Simulation summary

PBE0-D3(BJ) on r²SCAN+rVV10 geometries run on hydrogenated amorphous silicon carbonitride (SiCN:H) with 39% H (modelled as Si36N22C28H54), reaction Si-CH3 + H2O → Si-OH + CH4 of one molecule with one Si-CH3 bond, at one 1.85 Å bond picked for a low product, with the attacked Si bonded to 2 N and 2 C, and the leaving C to 3 H and 1 Si at angles of 108°, 110° and 114° to the bond (remark: the same calculation in r2SCAN+rVV10 missed its lab check on reaction energies; the glass is a bond-switching model) finished: reaction energy (from the free gas and the empty glass, with the by-product removed to the gas, negative if favourable) = -1.56 eV
rev-vdW-DF2 on r²SCAN+rVV10 geometries run on SiO2 (amorphous, low density), reaction Si-O + H2O → Si-OH + H-O of one molecule with one Si-O bond, averaged over 3 representative bonds (remark: the same calculation in r2SCAN+rVV10 missed its lab check on reaction energies; the glass is a bond-switching model) finished: reaction energy (from the free gas and the empty glass, negative if favourable) = 0.39 eV
rev-vdW-DF2 run on CHOH(ads) → COH(ads) + H(ads) on Si-terminated PtSi(011) (axes b < a < c) (remark: not checked against measurements; the surface itself rearranges) finished: reaction energy (each species adsorbed separately) = 0.38 eV
rev-vdW-DF2 run on the reaction CH2OH* → CHOH* + H* on Al-terminated θ-CuAl2(001) (remark: not checked against measurements) finished: reaction energy (each species adsorbed separately) = 0.03 eV
rev-vdW-DF2//r²SCAN+rVV10 run on clean molybdenum (110) surface, reaction benzotriazole → C6H5N3* (with its ring open), 1.12 nm² periodic slab model (remark: not checked against measurements) finished: reaction energy (from the separated reactants to the adsorbed products) = -4.50 eV
optB88-vdW//rev-vdW-DF2 run on the reaction CH2CHCCH* + O* → CHCHCCH* + OH* on Ir(211) (remark: not checked against measurements) finished: reaction energy (each species adsorbed separately) = 0.15 eV
optB88-vdW//rev-vdW-DF2 run on CH3CH* dissociation to CH2CH* + H* at the (111) surface of rhodium (remark: not checked against measurements) finished: reaction energy (each species adsorbed separately) = -0.02 eV
r²SCAN+rVV10 run on bare Ru(0001), reaction HfCp(NMe2)3 → C11H22HfN3* + H* (by C-H scission; HfCp(NMe2)3 = (cyclopentadienyl)tris(dimethylamido)hafnium) at a full inhibitor layer of pyridine (bound by pyridine → pyridine*; 2.5 per nm²), 1.57 nm² cell (remark: not checked against measurements; a product has no bond to the surface, and might desorb) finished: reaction energy (from the separated reactants to the adsorbed products) = -0.09 eV
optB88-vdW//r²SCAN+rVV10 run on a-HfO2 with a surface OH coverage of 6.7 per nm², reaction C6H11O* + H2 → C6H12O + H* at a full inhibitor layer of 3-hexyne (bound by hexyne + H* → C6H11*; 2.5 per nm²), 1.19 nm² periodic slab model (remark: r2SCAN+rVV10 missed its lab check on layers' densities and losses; one patch of a glass that a learned potential made; the reference surface relaxed to a lower form) finished: reaction energy (from the separated reactants to the adsorbed products) = 1.14 eV, reaction energy (from the separated reactants to the separated products) = 2.46 eV, desorption energy of the gaseous product = 1.32 eV
RPBE//rev-vdW-DF2 run on Al(C2H5)2F* → Al(C2H5)2* + F* on Al/Ir-terminated IrAl(110) (remark: this method puts whole depositions too far uphill) finished: reaction energy (each species adsorbed separately) = 0.78 eV
r²SCAN+rVV10//rev-vdW-DF2 run on reaction cyclo[C(CH3)(SiCl2)CHCHCHCH]* → (MeCp)* + SiCl2* on Si-terminated ZrSi2(021) (axes c < a < b) (remark: not checked against measurements) finished: reaction energy (each species adsorbed separately) = -0.57 eV
rev-vdW-DF2 run on the reaction Al(CH3CH(CH2)CH3)2(Me-amd)* → Al(CH3CH(CH2)CH3)2* + Me-amd* on Al/Sc-terminated Al3Sc(111), Me-amd: N,N'-dimethylacetamidinate (remark: this method puts whole depositions too far uphill) finished: reaction energy (each species adsorbed separately) = -0.39 eV